formula	symmetry	method	modulus of rigidity [GPa]	Young's modulus of elasticity [GPa]	negative ratio of transverse to axial strain	mass density [g/cc]	bulk modulus B [GPa]	universal anisotropic index
SrN	C2/m	DFT-r2SCAN	28.5	70.0	0.23	3.95	40.6	0.64
UReB3	P63/mmc	DFT-r2SCAN	195	465	0.19	13.4	250	0.04
Ti2VMo6	C2/m	DFT-r2SCAN	74.8	201	0.35	8.67	219	0.68
Mn5Si	Cmmm	DFT-r2SCAN	67.1	162	0.21	6.35	91.3	1.4
Gd2OSeF2	P63/m	DFT-r2SCAN	50.7	129	0.27	7.44	92.6	0.08
Hf2AuP	R-3m	DFT-r2SCAN	62.7	164	0.31	12.6	142	1.7
TiCrRh6	P4/mmm	DFT-r2SCAN	142	356	0.26	10.8	244	0.44
Zr2Co2In	P4/mbm	DFT-r2SCAN	61.1	157	0.29	7.91	122	0.32
Na2Sb2(C2O4)F6	C2/c	DFT-r2SCAN	15.5	39.3	0.27	3.68	25.2	1.8
YSeF	Cmcm	DFT-r2SCAN	24.9	65.6	0.32	4.72	55.0	4.9
MgHf2Zr3	P4/mmm	DFT-r2SCAN	38.6	99.1	0.29	7.88	74.8	2.1
C2H10Cl2N2	P21/c	r²SCAN+rVV10	8.6	22.8	0.32	1.51	20.9	0.57